compound	space group	case	theory	remark	result
monoclinic zirconium oxide	P2₁/c	Ti_Zr–Oᵢ pair, charge +1, spin 1/2, about C1 symmetry, nucleus: Zr with 8 O at 2.05 to 2.78 Å, 2.78 Å from the atom with the most spin	r²SCAN on HSE06 geometries	the isotropic part lacks core polarization; in a test radical the isotropic part was over 25% off the all-electron value	axial hyperfine parameter b of ⁹¹Zr (defined by A∥ = a + 2b) -1.91 MHz
In-Ga-Zn oxide (amorphous, 3:2:1 metal atomic ratio)	-	O atom (neighbours Ga at 1.88 Å (which has 4 O), In at 2.09 Å (6 O), In at 2.28 Å (5 O)), defect-free, quenched sample 5, 1 eV broadening, energy scale calibrated to ZnO's measured peak	r²SCAN with a full core hole	not checked against measurements; a learned potential made the glass	O K-edge σ_abs at peak 1 of 2 1.19 Mb; O K-edge absorption cross section at the 2nd of 2 peaks 0.76 Mb
(0001) face of hexagonal-phase La₂O₃ after hydroxylation, with OH at an areal density of 10.0 nm⁻²	-	surface O atom (bonded to 3 La, and to Al of the adsorbate; 0.3 Å below the adsorbate-free surface's top heavy atom) beside the adsorbed product of the step O-AlMeCl* + H2O → O-AlCl(OH)* + CH4 (earlier: AlMe2Cl monomer binds at O-H and loses Me as CH4), coverage 0.83 per nm²	r²SCAN ΔSCF on r²SCAN+rVV10 geometries	its lab check passed, but had no case like this; one of several forms of this termination; the surface is metastable, as it has a lower form; the substrate's O line converged slowly; the product may have lower forms; a little less sure, as it converged slowly	E_B(O 1s) − E_B(substrate O 1s) 0.74 eV; final-state (screening) contribution to the O 1s binding energy shift from the substrate line 0.75 eV
zinc-blende GaAs	F-43m	As on Ga's site next to Sn on Ga's site, charge 0, spin 1/2, about Cs symmetry, nucleus: As with 3 As at 2.51 Å, part of the defect and with the most spin	HSE06	the isotropic part lacks core polarization; in a test radical the isotropic part was over 25% off the all-electron value	⁷⁵As isotropic hfcc 1149 MHz; ⁷⁵As anisotropic HFCC (A∥ − A_iso)/2 130 MHz
individual sulfur adatom on the surface of monolayer 1T-PtS₂	-	-	r²SCAN+rVV10	the program warned about an electronic state	d_min(adatom–S) at the saddle point of the lowest-energy hopping path 2.16 Å; adatom z coordinate at the saddle point of the easiest hop, with the clean surface's topmost atom at z = 0 1.62 Å; Bader charge at the transition state for the most favourable hop -0.06 e; unsigned Hirshfeld spin moment of the adatom in the transition state for the easiest hop 0.00 μB
calcium interstitial in amorphous SiOCN with 11% hydrogen	-	mean over cells' lowest sites	DD-PBE0 on r²SCAN geometries	not checked against measurements; the glass is a bond-switching model; a charge between them is left out, as it didn't stay on the guest	(2+/0) charge transition level above the VBM 3.86 eV
SiF₃CH₃(ads) → CH₃(ads) + SiF₃(ads) on Mo/Si-terminated t-MoSi₂(110)	-	-	r²SCAN+rVV10//rev-vdW-DF2	not checked against measurements	energy of reaction with all species adsorbed separately -0.08 eV
germanium dangling bond back-bonded to three O atoms with an F atom added, near the interface of GeO₂ on germanium(111)	-	5.9 Å into the amorphous GeO2 from interface 2	HISS	one site in one model; the site was built around H, so may be tight; a lower structure may be missing; not checked against measurements	F binding energy at fixed charge state q = 0 (free-atom reference, positive = bound) 5.39 eV; dissociation energy to release a free F atom with the Fermi level at the CBM of Ge (positive if bound) 5.26 eV
GaN (gallium(III) nitride)	-	Ca_Ga–V_N pair, charge +2, atom: Ca with 3 N at 2.22 to 2.26 Å, part of the defect	HSE06 ΔSCF on r²SCAN geometries	such values missed their lab check, which had only other elements	Ca 2p binding energy minus that of calcium substituting for gallium in charge state -1 2.58 eV
gas-phase abstraction Rh(EtCp)(CO)2 + H → Rh(cyclo[C(CHCH3)CHCHCHCH])(CO)2 + H2	-	-	r²SCAN-D4//ωB97X-D3(BJ)	the same calculation in ωB97M-V missed its lab check on activation energies	activation enthalpy at 298 K relative to the separated reactants on the doublet surface -9.3 kJ/mol
Pt_3 cluster on monolayer MoTe₂	-	unreacted with the surface	r²SCAN+rVV10	this method missed its lab check	energy of the heaped or upright form relative to the flat-lying form 0.05 eV
bixbyite yttrium(III) oxide	-	Si_Y–V_O pair, charge +3, C1 symmetry, local vibrational mode: the highest of 4	r2SCAN	its lab check passed, but had no case like this	harm. freq. 816 1/cm; harmonic wavenumber for ²⁸Si → ³⁰Si isotopic substitution at the Si atom of the defect 804 1/cm
initially bare Rh(111), after adsorbing 24.1 F per nm²	-	0.75 nm² cell	r²SCAN+rVV10	a rebuilt layer, which a real surface needn't reach; r2SCAN+rVV10's magnetism here may be an artefact	back bonds broken per computational cell 29
defect complex of an oxygen vacancy and an added hydrogen atom near the a-HfO₂/a-SiO₂ heterointerface	-	0.8 Å into the amorphous SiO2 from interface 1	HSE06	one site in one model; this method missed its lab check	isotropic Si-29 hyperfine coupling constant of the atom with the largest spin density, charge state 0 -1370.4 MHz
gaseous YEt2(NH2)⁺	-	doublet, rearranged, cation of: amidodiethylyttrium	ωB97X-D3(BJ)	-	zero-point energy 4.052 eV
amorphous gallium-zinc oxide (1:2 Ga:Zn)	-	Ga atom (with a share of the trapped electrons; neighbours O at 1.87, 1.89 and 1.93 Å; nearest metal Zn at 2.43 Å; 4.1 Å from the defect) at interstitial H (charge -1; as a hydroxyl; nearest metals Ga at 2.3 Å, Zn at 2.4 Å, Zn at 2.6 Å, Zn at 2.7 Å and Zn at 3.0 Å)	LAK on r²SCAN geometries	such values missed their lab check; a learned potential made the glass; metals trap two of the electrons, and in HSE06 such forms are almost never as stable as charge +1; includes a lasting rearrangement of the glass	C_Q(⁷¹Ga) -15.9 MHz; η (EFG) 0.80
initially bare α-MoO3(010), after adsorbing 3.1 HCl per nm²	-	reaction HCl(g) → HCl(surface, split or whole), 1.29 nm² cell	RPBE//r²SCAN+rVV10	not checked against measurements; a rebuilt layer, which a real surface needn't reach; the slab may be too thin	integral reaction energy at this coverage, averaged from zero coverage 0.02 eV; average reaction energy from 1.5 per nm² to this coverage -0.09 eV
amorphous indium-zinc oxide (2:1 In:Zn)	-	O atom (bonded to 4 In; 2.78 Å from the defect) at an O vacancy (charge 0; the missing O was bonded to 3 In and 1 Zn; nearest metals In at 1.6 Å, In at 2.1 Å, In at 2.4 Å, Zn at 2.7 Å and In at 3.7 Å)	HSE06 on r²SCAN geometries	such values missed their lab check; a learned potential made the glass; it may ionize in a larger cell	¹⁷O NMR quadrupolar coupling parameter C_Q 3.28 MHz
F on O's site in amorphous In-Ga-Zn oxide (In:Ga:Zn = 2:3:1)	-	mean over sites	DD-PBE0	a learned potential made the glass; not checked against measurements; some of the neutral vacancies are shallow in r2SCAN, and may ionise in a larger cell	Fermi level, counted upwards from the conduction band minimum, at which the ion takes two electrons and parts into a neutral O vacancy and a distant ion (charge +1) 0.03 eV
the reaction HCOOH* → CHOH* + O* on Ru(10-15) precovered with 1.8 acac per nm²	-	1.69 nm² cell, acac: acetylacetonate	rev-vdW-DF2	the barrier may be far too high, as the path may not begin at the reactant's lowest pose; the barrier may be too low, as DFT didn't follow the whole path	O-C bond length in the transition state (breaking bond) 1.92 Å; magnitude of the imaginary frequency at the transition state in the rigid-slab approximation 227 1/cm; q_ads(TS), net Bader charge -0.58 e; ΔE_ZPE‡ for the forward reaction -0.03 eV
InSb (F-43m) with Se replacing 3.12% of the Sb atoms (4.5×10²⁰ cm⁻³)	-	periodic array of neutral dopants, at the undoped r2SCAN+rVV10 lattice, no spin-orbit coupling	TASK on r²SCAN geometries	not checked against measurements; the sampled k-points may miss some valleys	ε_F − ε_c for the undoped host with a jellium background at matched electron concentration 0.991 eV
Zn₂SnO₄ (P₄₁₂₂) with Ga replacing 12.5% of the Zn atoms, i.e. 3.1×10²¹ Ga atoms per cm³	-	periodic array of neutral dopants, site beside 6 O, at the undoped r2SCAN lattice, site symmetry 2, no spin-orbit coupling	TASK on r²SCAN geometries	not checked against measurements; another form is close in energy, and other methods may prefer it	number of free electrons per dopant atom 1
monoclinic arsenic(III) selenide	P2₁/c	Pt_As, on the 4e site with 3 Se neighbours at a mean 2.42 Å	r²SCAN+rVV10 with HSE06 band edges	a further charge may be stable	highest stable charge state 1 e; lowest thermodynamically stable charge state -3 e
zinc-blende boron nitride	-	Ti_B, charge 0, spin 1/2, about D2d symmetry, nucleus: Ti with 4 N at 1.85 Å, part of the defect and with the most spin	PBEsol on HSE06 geometries	-	spin-up minus spin-down electron count in the atom's Voronoi cell 0.803 electrons
fluorinated α-Al₂O₃(0001) (15.3 bridging F/nm²) after adsorption of 2.9 HF/nm²	-	1.37 nm² cell	r²SCAN+rVV10	a rebuilt layer, which a real surface needn't reach	back bonds broken per computational cell 7
monoclinic hafnium dioxide	P2₁/c	Nb_Hf–V_O pair, charge 0, spin 1/2, on the O site with 4 Hf at a mean 2.20 Å, about C1 symmetry, nucleus: Nb with 6 O at 2.04 to 2.24 Å, part of the defect and with the most spin	DD-PBE0 on HSE06 geometries	-	spin-up minus spin-down electron count in the atom's Voronoi cell 0.794 electrons
reaction SiH3N(CH3)2* → N(CH3)2* + SiH3* on Si-terminated IrSi(011) (axes b < a < c) precovered with 3.8 N(CH3)2 per nm²	-	1.57 nm² cell	RPBE//rev-vdW-DF2	the layer rearranges into a higher form than its reference, and a lower one may exist; any barrier to entering the layer is left out; only an estimate, as no saddle converged	E_a,app (from the gas-phase reactant) 1.89 eV
EtOH adsorbed on β-Si3N4(10-10) with 4.5 NH2 and 4.5 NH per nm²	-	coverage 0.76 per nm², intact	HSE06-D3//r²SCAN+rVV10	not checked against measurements	adsorbate binding energy E_b (more negative = stronger binding) -0.80 eV
gas-phase dissociative electron attachment e⁻ + As(NEtMe)2(OH) → As(NEtMe)2 + OH⁻	-	-	PBE0-D3(BJ)//ωB97X-D3(BJ)	not checked against measurements	thermodynamic threshold (T = 0 K) 1.95 eV
the aqueous reaction H3PO4 + Ge(OH)(OGeOH) → P(O)(OH)2(OGeOH) + Ge(OH)2	-	undissociated molecules at 1 mol/L in pure water, no explicit solvent	r²SCAN-D4/SMD//B3LYP-D4	checked against only a few measurements	reaction free energy at 25 °C -14.1 kJ/mol
Ti(NMe2)4 adsorbed on bare θ-TaN(0001), ending in Ta	-	coverage 1.12 per nm², intact	rev-vdW-DF2	the surface is metastable, as it has a lower form; at best metastable, as a reacted form is lower in r2SCAN+rVV10	shortest N(adsorbate)-Ta(surface) bond length 2.27 Å
α-cristobalite SiO2(101) with 4.9 Cl per nm²	-	C atom (in CH3; bonded to 3 H, and to Si of the surface) of reacted AlMe3 (split into C2H6AlCl (with Cl from the slab, with no bond to the surface) and CH3 (on Si)), coverage 0.61 per nm²	HSE06 ΔSCF on r²SCAN+rVV10 geometries	not checked against measurements; other products may be lower	C 1s photoelectron binding-energy shift ΔE_b, taking C bonded to 3 H and Al in gaseous (CH3)3Al as zero 0.23 eV